Q: What does r2SCAN-D4//ωB97X-D3(BJ) (ωB97X-V for some structures) give for the gas-phase oxidative addition Ru(PhEt) + CH3OH → RuH(CH3O)(PhEt) (PhEt: ethylbenzene) (remark: the same calculation in ωB97M-V missed its lab check on transition metals' reaction enthalpies)?
A: The 298 K reaction enthalpy is -194.3 kJ mol⁻¹.

Q: What does r2SCAN+rVV10 give for a single Ru adatom at a close-packed step of fcc Co(100) (remark: the adatom is metastable, as it's lower once it enters or rearranges the surface)?
A: The total-energy difference, adatom at the base of the step minus adatom on the terrace is -0.653 eV.